First-principles data

According to r2SCAN, trigonal Nb$_3$MoCu$_2$Al$_6$ (P3m1, no. 156) has a density of 6.218 g/cm³, a mean distance to the nearest neighbour of 2.591 Å, a lattice constant a of 5.100 Å, a lattice constant c of 7.868 Å, a mean distance from Nb to its 16 nearest neighbours of 2.969 Å and a mean distance from Mo to its 16 nearest neighbours of 2.959 Å.
At the r2SCAN level, PdPtPTe3 (C2/m) shows a density of 8.391 g/cm³, a mean distance to the nearest neighbour of 2.588 Å, a lattice constant a of 13.70 Å, a lattice constant b of 7.973 Å, a lattice constant c of 5.185 Å and a β of the conventional cell of 90.15 °.
At the r2SCAN level, monoclinic Cu$_2$Sn$_2$AsP$_2$Sb (C2, no. 5) shows a density of 5.482 g/cm³, a mean distance to the nearest neighbour of 2.380 Å, a lattice constant a of 13.00 Å, a lattice constant b of 5.640 Å, a lattice constant c of 5.676 Å and a β of the conventional cell of 114.9 °.
According to r2SCAN, YGaSc4Al4N10 (C2) has a density of 4.704 g/cm³, a mean distance to the nearest neighbour of 2.097 Å, a lattice constant a of 5.362 Å, a lattice constant b of 15.34 Å, a lattice constant c of 5.361 Å and a β of the conventional cell of 110.1 °.
According to r2SCAN, Ag3AsSe4 (Pmn21) has a density of 5.865 g/cm³, a mean distance to the nearest neighbour of 2.452 Å, a lattice constant a of 8.085 Å, a lattice constant b of 7.416 Å, a lattice constant c of 6.747 Å and a mean distance from As to its 4 nearest neighbours of 2.360 Å.
At the r²SCAN+D3(BJ) level, monoclinic ZrNbSn$_2$Te$_7$Se (Pm, no. 6) shows a density of 6.231 g/cm³, a mean distance to the nearest neighbour of 2.807 Å, a lattice constant a of 7.291 Å, a lattice constant b of 3.863 Å, a lattice constant c of 13.19 Å and a β of the conventional cell of 90.58 °.
According to r2SCAN, triclinic SrMgHfZrSb$_4$ (P$\bar{1}$, no. 2) has a density of 6.399 g/cm³, a mean distance to the nearest neighbour of 2.967 Å, a lattice constant a of 8.388 Å, a lattice constant b of 8.390 Å, a lattice constant c of 8.824 Å and a mean distance from Mg to its 6 nearest neighbours of 3.115 Å.
According to r2SCAN, monoclinic Cu$_3$SeSCl$_2$ (C2, no. 5) has a density of 4.163 g/cm³, a mean distance to the nearest neighbour of 2.226 Å, a lattice constant a of 11.85 Å, a lattice constant b of 8.413 Å, a lattice constant c of 8.400 Å and a β of the conventional cell of 134.8 °.
At the HSE06 level, tetragonal SrCaAl$_4$Po$_8$ (P422, no. 89) shows a density of 6.440 g/cm³, a mean distance to the nearest neighbour of 2.845 Å, a lattice constant a of 8.464 Å, a lattice constant c of 6.866 Å, a mean distance from Sr to its 8 nearest neighbours of 3.597 Å and a mean distance from Ca to its 8 nearest neighbours of 3.519 Å.
According to r2SCAN, monoclinic AuAsO$_4$ (C2/c, no. 15) has a density of 6.062 g/cm³, a mean distance to the nearest neighbour of 1.757 Å, a lattice constant a of 8.068 Å, a lattice constant b of 5.833 Å, a lattice constant c of 7.865 Å and a β of the conventional cell of 96.15 °.
At the r2SCAN level, orthorhombic Y$_5$Bi$_4$Sb (Immm, no. 71) shows a density of 7.453 g/cm³, a mean distance to the nearest neighbour of 3.139 Å, a lattice constant a of 4.455 Å, a lattice constant b of 6.299 Å, a lattice constant c of 22.27 Å and a mean distance from Y to its 6 nearest neighbours of 3.150 Å.
At the HSE06 level, Cs2H4AsPO8 (C2) shows a density of 3.326 g/cm³, a mean distance to the nearest neighbour of 1.477 Å, a lattice constant a of 11.12 Å, a lattice constant b of 7.854 Å, a lattice constant c of 7.995 Å and a β of the conventional cell of 133.9 °.
At the r2SCAN level, monoclinic KV$_2$Br$_3$Cl$_3$ (Cm, no. 8) shows a density of 3.127 g/cm³, a mean distance to the nearest neighbour of 2.552 Å, a lattice constant a of 6.480 Å, a lattice constant b of 11.32 Å, a lattice constant c of 7.050 Å and a β of the conventional cell of 90.24 °.
According to HSE06, orthorhombic BiSbV$_2$O$_8$ (Pnc2, no. 30) has a density of 5.794 g/cm³, a mean distance to the nearest neighbour of 1.795 Å, a lattice constant a of 5.323 Å, a lattice constant b of 5.004 Å, a lattice constant c of 12.06 Å and a mean distance from Bi to its 8 nearest neighbours of 2.471 Å.
At the r2SCAN level, monoclinic Sr$_3$PbGe$_2$Se$_8$ (C2, no. 5) shows a density of 5.060 g/cm³, a mean distance to the nearest neighbour of 2.564 Å, a lattice constant a of 10.62 Å, a lattice constant b of 7.559 Å, a lattice constant c of 10.20 Å and a β of the conventional cell of 90.55 °.
At the r2SCAN level, orthorhombic Mg$_3$SiS (Imma, no. 74) shows a density of 2.063 g/cm³, a mean distance to the nearest neighbour of 2.538 Å, a lattice constant a of 6.061 Å, a lattice constant b of 10.72 Å, a lattice constant c of 6.594 Å and a mean distance from S to its 6 nearest neighbours of 2.596 Å.
At the PBEsol level, monoclinic RbMn$_5$S$_8$ (C2/m, no. 12) shows a density of 4.527 g/cm³, a mean distance to the nearest neighbour of 2.345 Å, a lattice constant a of 17.12 Å, a lattice constant b of 3.283 Å, a lattice constant c of 8.307 Å and a β of the conventional cell of 104.3 °.
At the r2SCAN level, Sc2GaF9 (P-3m1) shows a density of 2.968 g/cm³, a lattice constant a of 5.585 Å, a lattice constant c of 6.848 Å and a mean distance from Sc to its 6 nearest neighbours of 2.017 Å.
At the r2SCAN level, rhombohedral Nb$_6$Al$_7$ (R$\bar{3}$m, no. 166) shows a density of 5.877 g/cm³, a mean distance to the nearest neighbour of 2.627 Å, a lattice constant a of 5.161 Å, a lattice constant c of 27.43 Å and a mean distance from Nb to its 8 nearest neighbours of 2.893 Å.
According to r2SCAN, monoclinic Ta$_4$Se$_3$S$_3$ (Pm, no. 6) has a density of 9.182 g/cm³, a mean distance to the nearest neighbour of 2.494 Å, a lattice constant a of 6.423 Å, a lattice constant b of 3.367 Å, a lattice constant c of 9.119 Å and a β of the conventional cell of 104.3 °.
At the r2SCAN level, tetragonal Hf$_3$TiMo$_4$N$_4$ (I4mm, no. 107) shows a density of 11.03 g/cm³, a mean distance to the nearest neighbour of 2.189 Å, a lattice constant a of 4.465 Å, a lattice constant c of 15.46 Å, a mean distance from Hf to its 5 nearest neighbours of 2.235 Å and a mean distance from Ti to its 5 nearest neighbours of 2.225 Å.
At the r²SCAN+D3(BJ) level, monoclinic BaSrAs$_4$F$_{16}$ (C2/m, no. 12) shows a density of 4.124 g/cm³, a mean distance to the nearest neighbour of 1.915 Å, a lattice constant a of 15.81 Å, a lattice constant b of 5.307 Å, a lattice constant c of 10.62 Å and a β of the conventional cell of 131.5 °.
According to r²SCAN+D3(BJ), monoclinic HfZr$_3$S$_8$ (Cm, no. 8) has a density of 4.294 g/cm³, a mean distance to the nearest neighbour of 2.551 Å, a lattice constant a of 24.46 Å, a lattice constant b of 3.660 Å, a lattice constant c of 6.338 Å and a β of the conventional cell of 105.0 °.
According to HSE06, rhombohedral ZnCdSn$_2$O$_6$ (R3, no. 146) has a density of 7.181 g/cm³, a mean distance to the nearest neighbour of 2.055 Å, a lattice constant a of 5.390 Å, a lattice constant c of 14.10 Å, a mean distance from Cd to its 3 nearest neighbours of 2.165 Å and a mean distance from Zn to its 3 nearest neighbours of 2.055 Å.